{"compound": "PtNi2In", "space_group": "I-4m2", "method": "PBEsol", "DOS within ~0.2 eV of EF [states/eV per atom]": 1.264, "average vF [10⁵ m/s]": 2.342}
{"compound": "HfTaSnSe6", "space_group": "Cm", "system": "at p = 1.5 GPa", "method": "r2SCAN+D3(BJ)", "DOS within ~0.2 eV of EF [states/eV per atom]": 0.227}
{"compound": "Ti5Ru4Al", "space_group": "P4/mmm", "method": "r²SCAN", "DOS within ~0.2 eV of EF [states/eV per atom]": 0.495, "Hill-averaged shear modulus GH [GPa]": 100.5, "aggregate Young's modulus Y (VRH) [GPa]": 257.6, "elastic stiffness c11 [GPa]": 380.8, "elastic stiffness c12 [GPa]": 104.8, "elastic stiffness c13 [GPa]": 138.1}
{"compound": "CeGa", "space_group": "Cmcm", "method": "rMS-RPBEl", "DOS within ~0.2 eV of EF [states/eV per atom]": 1.911, "average vF [10⁵ m/s]": 1.012, "degree of spin polarisation around EF [%]": 73.31, "maximum local spin moment [μ_B]": 0.803}
{"compound": "RhCo5Ni4", "space_group": "P3m1", "system": "-0.75% equibiaxial strain in (0001)", "method": "PBEsol", "DOS within ~0.2 eV of EF [states/eV per atom]": 1.090, "degree of spin polarisation around EF [%]": -55.89, "maximum local spin moment [μ_B]": 1.755, "strain energy [meV/atom]": 2.038, "average of the two in-plane principal stresses (tension taken as positive) [GPa]": -3.901}
{"compound": "Rb2TlAlCl6", "space_group": "P4/mmm", "method": "rev-vdW-DF2", "DOS within ~0.2 eV of EF [states/eV per atom]": 0.111}
{"compound": "Co2TaSi2", "space_group": "I4/mmm", "system": "-1.2% equibiaxial strain in (100)", "method": "r²SCAN", "DOS within ~0.2 eV of EF [states/eV per atom]": 0.417, "strain energy [meV/atom]": 4.867, "average of the two in-plane principal stresses (tension taken as positive) [GPa]": -5.179}
{"compound": "CsNaMgPb", "space_group": "Ama2", "system": "+1.5% [001] uniaxial strain, lateral dimensions fixed", "method": "HSE06", "remark": "doubtful: the average over energy may be far from the value at the Fermi level itself, and can even change the other way", "DOS within ~0.2 eV of EF [states/eV per atom]": 0.206}
{"compound": "Pd4FeNi4", "space_group": "I4/mmm", "method": "HSE06", "DOS within ~0.2 eV of EF [states/eV per atom]": 0.374, "degree of spin polarisation around EF [%]": -44.16, "maximum local spin moment [μ_B]": 3.644}
{"compound": "Na2Ga2GeSn", "space_group": "P-6m2", "method": "PBEsol", "remark": "doubtful", "DOS within ~0.2 eV of EF [states/eV per atom]": 0.332}
{"compound": "Ag2CuInS4", "space_group": "I-42m", "method": "r²SCAN", "remark": "doubtful: the average over energy may be far from the value at the Fermi level itself, and can even change the other way", "DOS within ~0.2 eV of EF [states/eV per atom]": 0.695}
{"compound": "TaV6", "space_group": "I4/mmm", "method": "HISS", "remark": "doubtful: it relaxed to a cell whose proportions differ from the given one's by over 8%", "DOS within ~0.2 eV of EF [states/eV per atom]": 0.740}
{"compound": "TaZn3", "space_group": "I4/mmm", "method": "r²SCAN", "DOS within ~0.2 eV of EF [states/eV per atom]": 0.624, "Hill-averaged shear modulus GH [GPa]": 58.64, "aggregate Young's modulus Y (VRH) [GPa]": 154.1, "elastic stiffness c11 [GPa]": 216.2, "elastic stiffness c12 [GPa]": 90.71, "elastic stiffness c13 [GPa]": 113.5}
{"compound": "MnP-type MoAs", "system": "+1.5% [010] uniaxial strain, lateral dimensions fixed", "method": "r²SCAN", "DOS within ~0.2 eV of EF [states/eV per atom]": 0.553, "strain energy [meV/atom]": 2.789, "uniaxial tensile stress (negative in compression) [GPa]": 3.479}
{"compound": "Co2In3", "space_group": "P-3m1", "method": "WC", "DOS within ~0.2 eV of EF [states/eV per atom]": 0.917, "degree of spin polarisation around EF [%]": -29.32, "maximum local spin moment [μ_B]": 0.399}
{"compound": "VF3", "system": "2D sheet", "method": "r²SCAN", "DOS within ~0.2 eV of EF [states/eV per atom]": 0.488, "degree of spin polarisation around EF [%]": 100}
{"compound": "TaAg3", "space_group": "I4/mmm", "system": "keeping the TaPd3 lattice", "method": "r2SCAN+SOC", "DOS within ~0.2 eV of EF [states/eV per atom]": 0.646, "average vF [10⁵ m/s]": 3.500}
{"compound": "In3P2Sb", "space_group": "I4/mmm", "method": "LDA", "DOS within ~0.2 eV of EF [states/eV per atom]": 0.537}
{"compound": "BaRu2Ge2", "space_group": "Fddd", "system": "at p = 4.5 GPa", "method": "PBEsol", "DOS within ~0.2 eV of EF [states/eV per atom]": 0.270}
{"compound": "In2B2P3Sb", "space_group": "R3m", "method": "LDA", "DOS within ~0.2 eV of EF [states/eV per atom]": 0.031}
{"compound": "PtAu", "space_group": "Pm-3m", "method": "BEEF-vdW", "DOS within ~0.2 eV of EF [states/eV per atom]": 0.894, "average vF [10⁵ m/s]": 3.951}
{"compound": "ScCo2Ga4", "space_group": "R-3m", "system": "keeping the ScIr2Ga4 lattice", "method": "optPBE-vdW", "DOS within ~0.2 eV of EF [states/eV per atom]": 0.754}
{"compound": "Sn2Te", "space_group": "Cmcm", "method": "mBEEF", "DOS within ~0.2 eV of EF [states/eV per atom]": 0.102}
{"compound": "LuNi4Ga2Al", "space_group": "R-3m", "method": "LDA", "DOS within ~0.2 eV of EF [states/eV per atom]": 0.489}
{"compound": "V3W2C2N3", "space_group": "R3m", "method": "LDA (VWN)", "DOS within ~0.2 eV of EF [states/eV per atom]": 0.620}
{"compound": "Zr2VRh3", "space_group": "Immm", "method": "r²SCAN", "DOS within ~0.2 eV of EF [states/eV per atom]": 0.829}
{"compound": "Cu3Ni2", "space_group": "P-3m1", "method": "mBEEF", "DOS within ~0.2 eV of EF [states/eV per atom]": 0.986}
{"compound": "L12 VPt3", "method": "r²SCAN", "DOS within ~0.2 eV of EF [states/eV per atom]": 0.934, "average vF [10⁵ m/s]": 2.953, "degree of spin polarisation around EF [%]": 61.44, "Hill-averaged shear modulus GH [GPa]": 117.0, "aggregate Young's modulus Y (VRH) [GPa]": 303.8, "elastic stiffness c11 [GPa]": 367.5}
{"compound": "VCr7", "space_group": "P4/mmm", "method": "vdW-DF-cx", "DOS within ~0.2 eV of EF [states/eV per atom]": 0.589}
{"compound": "CrAg3", "space_group": "I4/mmm", "method": "PBEsol", "DOS within ~0.2 eV of EF [states/eV per atom]": 0.371, "degree of spin polarisation around EF [%]": 11.64, "maximum local spin moment [μ_B]": 3.691}
{"compound": "RaCrS2", "space_group": "P4/nmm", "system": "under biaxial strain of +4.5% in the (001) plane, other dimensions fixed", "method": "TASK", "DOS within ~0.2 eV of EF [states/eV per atom]": 0.199, "degree of spin polarisation around EF [%]": 100, "maximum local spin moment [μ_B]": 3.877}
{"compound": "B19 MoPt", "system": "under biaxial strain of +3% in the (001) plane, other dimensions fixed", "method": "HSEsol", "DOS within ~0.2 eV of EF [states/eV per atom]": 0.512, "average vF [10⁵ m/s]": 4.693}